First-principles data

Formula; Case; Method; Remark; Result
Si3H8* → SiH3SiH2SiH2* + H* on Ru/Si-terminated CsCl-type RuSi(110) with 7.2 Cl/nm² preadsorbed; cell cross-section 0.97 nm^2; r2SCAN+rVV10//rev-vdW-DF2; "not checked against measurements; the surface itself rearranges; the layer rearranges into a higher form than its reference, and a lower one may exist; it may split as it lands"; reaction energy (each species adsorbed separately) 0.93 eV
monoclinic-phase ZrO2(-111) with no adsorbates; "reaction TiCl3* → TiCl2* + Cl* (further dissociation; following TiCl4 → TiCl3* + Cl*; the grafted Ti is bonded to two O of the surface), periodic surface cell, 1.33 nm²"; HSE06-D3(BJ)//r2SCAN+rVV10; not checked against measurements; reaction energy -0.16 eV